First-principles data

At the r2SCAN meta-GGA level, cubic TiW₇ (No. 229) shows a resistivity ρ at 300 K of 5.6 μΩ·cm.